{"formula": "TaTiW4", "sg": "C2/m, no. 12", "xc": "r2SCAN", "shortest distance from Ti to its first shell of neighbours [Å]": 2.790, "longest distance from Ti to its first shell of neighbours [Å]": 2.796}
{"formula": "CoTi2S4", "sg": "C2/m", "xc": "r2SCAN", "shortest distance from Ti to its first shell of neighbours [Å]": 2.403, "longest distance from Ti to its first shell of neighbours [Å]": 2.480}
{"formula": "ZrTi2PtSi4", "sg": "Pm, no. 6", "xc": "r2SCAN", "shortest distance from Ti to its first shell of neighbours [Å]": 2.529, "longest distance from Ti to its first shell of neighbours [Å]": 2.809}
{"formula": "ZrTiPd2Si4", "sg": "Pm", "xc": "r2SCAN", "shortest distance from Ti to its first shell of neighbours [Å]": 2.496, "longest distance from Ti to its first shell of neighbours [Å]": 2.919}
{"formula": "ZrTi2V6", "sg": "C2/m, no. 12", "xc": "PBEsol", "shortest distance from Ti to its first shell of neighbours [Å]": 2.553, "longest distance from Ti to its first shell of neighbours [Å]": 3.041}
{"formula": "Cr2TiTe2Se2", "sg": "Cm, no. 8", "xc": "PBEsol", "shortest distance from Ti to its first shell of neighbours [Å]": 2.542, "longest distance from Ti to its first shell of neighbours [Å]": 2.810}
{"formula": "Zr2Ti3Ge4", "sg": "P2_1/c, no. 14", "xc": "r2SCAN", "shortest distance from Ti to its first shell of neighbours [Å]": 2.539, "longest distance from Ti to its first shell of neighbours [Å]": 3.263}
{"formula": "TiSnSSe3", "sg": "Cm, no. 8", "xc": "r²SCAN+D3(BJ)", "shortest distance from Ti to its first shell of neighbours [Å]": 2.409, "longest distance from Ti to its first shell of neighbours [Å]": 2.632}
{"formula": "Ti4Co2AgIn4", "sg": "P2/m, no. 10", "xc": "r2SCAN", "shortest distance from Ti to its first shell of neighbours [Å]": 2.402, "longest distance from Ti to its first shell of neighbours [Å]": 2.543}